Simulation summary

formula; symmetry; system; functional; result
AgLi2PS4; #121; +4.5% shear strain between [100] and [001]; optB86b-vdW; "energy relative to the unstrained cell 2.066 meV/atom; shear stress 0.748 GPa"
CaO; -; +2% biaxial strain in the (110) plane; r2SCAN; "energy relative to the unstrained cell 7.987 meV/atom; mean in-plane stress, positive in tension 4.748 GPa"
Mg5Y; Cmmm; +1.2% shear strain between [001] and [100]; MEAM (force field); "energy relative to the unstrained cell 0.270 meV/atom; shear stress 0.298 GPa"
SnPb3STeSe2; Pmm2; -1% uniaxial strain along [100]; r2SCAN; "energy relative to the unstrained cell 0.540 meV/atom; uniaxial stress, positive in tension -0.569 GPa"
wurtzite AlN; P63mc; -2.25% biaxial strain in the (11-20) plane; PET-OMAD-S (machine-learned potential); "energy relative to the unstrained cell 12.88 meV/atom; mean in-plane stress, positive in tension -8.537 GPa"
Cu2GaAlSe4; #82; +3.6% shear strain between [110] and [001]; r2SCAN; "energy relative to the unstrained cell 3.838 meV/atom; shear stress 1.571 GPa"
Pb3CdSe4; #12; -2.25% biaxial strain in the (010) plane; PBEsol; "energy relative to the unstrained cell 8.033 meV/atom; mean in-plane stress, positive in tension -2.192 GPa"
Hg3In3As2PSe3; Cm; +1.5% biaxial strain in the (010) plane; AM05; "energy relative to the unstrained cell 3.690 meV/atom; mean in-plane stress, positive in tension 1.389 GPa"